DFT results

We ran HSE06 hybrid DFT on the N(O)–N(O) pair in bixbyite Y2O3 (charge -1, spin 1/2, about C2 symmetry, nucleus: Y with 5 O at 2.25 to 2.35 Å and 1 N at 2.35 Å, 2.35 Å from the atom with the most spin, mean of 2 alike) (remark: this charge is never the stable one) and found that its net spin on the atom (in its Voronoi cell) is 0.027 electrons, its net s spin on the atom (in its PAW sphere) is 0.005 electrons, its net p spin on the atom (in its PAW sphere) is 0.026 electrons, its net d spin on the atom (in its PAW sphere) is 0.025 electrons and its net f spin on the atom (in its PAW sphere) is 0.006 electrons.
We ran ωB97M-V//ωB97X-D3(BJ) on the reactant adduct in the vapor-phase protolysis step WOCl4 + CH3CH2OH → WO(CH3CH2O)Cl3 + HCl (S = 0) (remark: not checked against measurements) and found that its enthalpy at 298 K relative to the separated reactants is -78.9 kJ/mol.
When Ta substituting for Cu at the (112)[1-10] symmetric tilt grain boundary in θ-CuAl2 (one solute atom per 0.83 nm²) is calculated with DFT (PBEsol) (remark: not checked against measurements; may depend strongly on the coverage; the fracture surfaces are metastable), the Rice-Wang change in the work of separation per solute atom (negative if embrittling) (solute at its most stable site on either fracture surface) is 0.12 eV.
We ran HSE06 on r2SCAN+rVV10 geometries on Sr+Hf co-substituted AlN in the zinc blende structure (cation site fractions: Sr 4.17%, Hf 4.17%) (0 GPa, Al44Sr2Hf2N48 quasirandom supercell, single configuration) (remark: not checked against measurements) and found that its energy relative to the wurtzite phase is 78.6 meV per formula unit.
We ran rev-vdW-DF2//r2SCAN+rVV10 on the etch reaction NiF2(s) + H(Me2amd)(g) → NiF(Me2amd)(g) + HF(g) (Me2amd = N,N'-dimethylacetamidinate) of bulk NiF2 in P42/mnm (remark: only r2SCAN+rVV10 has a lab check's verdict) and found that its overall reaction energy per atom removed is 2.03 eV.
When one Ne atom in HfAl2O5 with an amorphous structure (at one cell's bottleneck, in a ring of 3 Al, 1 Hf and 4 O atoms, centred 2.01 Å from the nearest atom of the undisturbed glass, closest contact Ne to O 2.18 Å) is calculated with rev-vdW-DF2 on r2SCAN+rVV10 geometries (remark: not checked against measurements; a learned potential made the glass; bonds of the glass change), the barrier to permeation (highest point of the easiest path through the glass, relative to the free gas) is 2.60 eV and the barrier to diffusion (highest point of the easiest path through the glass, relative to the lowest site) is 2.23 eV.
We ran r2SCAN meta-GGA on CdTe (F-43m) with In on 6.25% of the Cd sites (9.0×10²⁰ cm⁻³) (periodic array of neutral dopants, at the undoped r2SCAN+rVV10 lattice, no spin-orbit coupling) (remark: not checked against measurements; its carriers are neither clearly free nor bound) and found that its mean energy of the minority-spin In s level in the conduction band (above the valence band edge) is 1.89 eV, its bottom of the minority-spin In s level in the conduction band (above the valence band edge) is 1.70 eV, its top of the minority-spin In s level in the conduction band (above the valence band edge) is 1.97 eV, its filling of the minority-spin In s level in the conduction band is 2 % and its share on In of the minority-spin In s level in the conduction band is 34 %.
When an isolated slab of 6 cation layers cleaved from bulk rutile SnO2 (P42/mnm) along the (110) plane ((2×1) slab cell, clean, 2 In-for-Sn substitution and 1 V_O per 43 Å² surface unit cell, dopants at the slab centre) is calculated with r2SCAN+rVV10 (remark: not checked against measurements), the mean change on doping in the bond vectors of cation layer 1 (counted from the surface, mean of both faces) is 0.05 Å, the mean change on doping in the bond vectors of cation layer 2 (counted from the surface, mean of both faces) is 0.07 Å and the mean change on doping in the bond vectors of cation layer 3 (counted from the surface, mean of both faces) is 0.26 Å.
When the reaction AlI2* + F* + HI(g) → AlI3* + HF(g) at a top Al atom (originally bonded to 5 F) on (11-20)-oriented α-AlF3 (A = 1.39 nm² per surface cell) is calculated with rev-vdW-DF2//r2SCAN+rVV10 (remark: not checked against measurements; a state may be metastable), the reaction energy of the ligand's uptake is 1.25 eV.
We ran r2SCAN with a full core hole on the mean spectrum of 8 random O atoms in amorphous In-Ga-O with In:Ga = 1:2 (quenched sample no. 5, free of defects, convolved with a 1 eV broadening function, energies calibrated on the observed peak of ZnO) (remark: not checked against measurements; a learned potential made the glass) and found that its peak cross-section of the O K-edge absorption (1st of 2 peaks) is 1.00 Mb and its peak cross-section of the O K-edge absorption (2nd of 2 peaks) is 0.79 Mb.
When the N(O)–Sr(Hf) pair in HfZrO4 in Pc (polar orthorhombic phase, Hf and Zr in alternate (001) planes, charge -1, on the O site with 2 Hf at 2.12 to 2.24 Å and 2 Zr at 2.15 to 2.26 Å, atom: N with 1 O at 1.53 Å, 1 Hf at 2.12 Å, 2 Zr at 2.12 to 2.37 Å and 1 Sr at 2.53 Å, part of the defect) is calculated with HSE06 ΔSCF on r2SCAN geometries (remark: such values missed their lab check), the core-level N 1s binding-energy shift (relative to N on O's site at charge -1) is 2.85 eV.
When the O atom (of those within 4 Å) whose 1s level changes most at an O vacancy holding one H (charge -1; with two electrons trapped on metals) in amorphous multicomponent oxide with In, Ga and Zn cations in a mole ratio of 2:1:2 is calculated with r2SCAN ΔSCF (remark: not checked against measurements; a learned potential made the glass; most sites may ionize in a larger cell; some sites aren't minima in HSE06; some sites include a lasting rearrangement of the glass; most sites are probably less stable than at charge +1), the scatter (1σ) of the core-level O 1s binding-energy shift (over 25 sites) is 0.56 eV.
We ran HSE06 hybrid DFT on C on Si's site next to Ti on Si's site in beta-Si3N4 in P63/m (charge -3, spin 1/2, about C1 symmetry, nucleus: Si with 4 N at 1.65 to 1.75 Å, 3.08 Å from the atom with the most spin) and found that its net spin on the atom (in its Voronoi cell) is 0.004 electrons, its net s spin on the atom (in its PAW sphere) is 0.002 electrons and its net p spin on the atom (in its PAW sphere) is 0.002 electrons.
We ran r2SCAN+rVV10 on one He atom in amorphous TiSi2O6 (at one cell's bottleneck, in a ring of 2 Ti, 4 Si and 6 O atoms, centred 2 Å from the nearest atom of the undisturbed glass, closest contact He to O 2.32 Å) (remark: not checked against measurements; a learned potential made the glass; counted from a lower form of the glass) and found that its barrier to diffusion (highest point of the easiest path through the glass, relative to the lowest site) is 0.31 eV.
When an O atom (bonded to 3 In; to 4 In without the defect; 3.89 Å from the defect) at interstitial H (charge +1; as a hydroxyl; nearest metals Zn at 2.4 Å, In at 2.6 Å, In at 2.7 Å, In at 2.8 Å and Zn at 2.8 Å) in amorphous In-Zn oxide (In:Zn = 5:1) is calculated with HSE06 on r2SCAN geometries (remark: such values missed their lab check; a learned potential made the glass), the quadrupole coupling C_Q of ¹⁷O is 3.61 MHz.
When an O atom (bonded to 3 Zn; to 1 Ga and 3 Zn without the defect; 3.31 Å from the defect) at interstitial H (charge -1; as a hydroxyl; nearest metals Ga at 2.3 Å, Zn at 2.6 Å, In at 2.7 Å, Ga at 2.8 Å and In at 2.8 Å) in amorphous multicomponent oxide with In, Ga and Zn cations in a mole ratio of 3:1:2 is calculated with r2SCAN meta-GGA (remark: such values missed their lab check; a learned potential made the glass; it may ionize in a larger cell; metals trap two of the electrons, and in HSE06 such forms are almost never as stable as charge +1), the quadrupole coupling C_Q of ¹⁷O is -3.22 MHz and the field-gradient asymmetry η is 0.79.
When the gas-phase protolysis TaClI4 + HCl → TaCl2I3 + HI is calculated with ωB97M-V//ωB97X-D3(BJ) (remark: this method missed its lab check on transition metals' reaction enthalpies), the reaction enthalpy at 298 K is -22.8 kJ/mol, the Gibbs energy of reaction at 100 °C and 1 bar is -23.1 kJ/mol, the Gibbs energy of reaction at 200 °C and 1 bar is -23.5 kJ/mol, the Gibbs energy of reaction at 300 °C and 1 bar is -24.1 kJ/mol and the Gibbs energy of reaction at 400 °C and 1 bar is -24.7 kJ/mol.
We ran rev-vdW-DF2//r2SCAN+rVV10 on the ligand transfer F* + SiH4 → H* + SiH3F, which hands H to a top Hf atom (originally bonded to 5 F and 3 O) on fluorinated m-HfO2(-111), F areal density 18.3 × 10¹⁴ cm⁻² (A = 1.31 nm² per surface cell) (remark: r2SCAN+rVV10 missed its lab check on barriers; the product has a lower form; the starting site has a lower form; the surface is metastable, as it has a lower form) and found that its overall barrier (largest rise from any state to a later one, desorption included) is 1.26 eV.
When the reaction Ni(iPr-dad)2(g) + 10/3 (CH3)2NNH2(g) → Ni(s) + 32/3 CH3NCH2(g) + 4/3 CH4(g) (iPr-dad: 1,4-diisopropyl-1,4-diazabutadiene) is calculated with RPBE//rev-vdW-DF2 (remark: this method missed its lab check, putting depositions too far uphill), the electronic reaction energy is 2.86 eV, the reaction free energy with each gas at 1 bar (200 °C) is -4.64 eV, the reaction free energy with each gas at 1 bar (300 °C) is -6.00 eV and the reaction free energy with each gas at 1 bar (400 °C) is -7.36 eV.
When the point defect Na(Ge) in zinc-blende GeSi is calculated with HSE06 hybrid DFT (remark: not converged with the cell's size; a charge may not be stable), the zero phonon line (hole capture at charge -1) is 0.55 eV, the relaxation energy (hole capture at charge -1) is 0.18 eV, the classical barrier to nonradiative capture (hole capture at charge -1) is 0.18 eV and the emission peak if radiative (hole capture at charge -1) is 0.36 eV.
When the point defect Bi(Si) in sinoite (Si2N2O) (spin-polarized, total moment 1 μB at charge state 0 and 0 μB at charge state -1) is calculated with HISS, the mass-weighted displacement ΔQ between the charge states (0/-1) is 4.61 amu^½ Å and the largest displacement of an atom between the charge states (0/-1) is 0.47 Å.
When the gas-phase dissociative electron attachment e⁻ + PMe2(tBu) → PMe2 + tBu⁻ is calculated with PBE0-D3(BJ)//ωB97X-D3(BJ) (remark: not checked against measurements), the thermochemical threshold energy at 0 K is 2.84 eV.
We ran r2SCAN on HSE06 geometries on the Be(C)–Mg(C) pair in diamond (C) (charge 0, spin 1, about C3v symmetry, nucleus: C with 4 C at 1.49 to 1.55 Å, 1.49 Å from the atom with the most spin, mean of 3 alike) and found that its net spin on the atom (in its Voronoi cell) is -0.004 electrons.
When a surface Si atom (bonded to Cl and 2 Si, and to B of the adsorbate; 1.8 Å below the adsorbate-free surface's top heavy atom) beside reacted BH3 (inserted into a surface Si-Si bond) on Si(100)-(2×1), with one Cl on each dimer atom (coverage 0.85 per nm²) is calculated with r2SCAN+rVV10 (remark: other products may be lower), the bond length Si-Cl is 2.04 Å, the bond length Si-Si is 2.36 Å and the bond length Si-B (to the adsorbate) is 2.07 Å.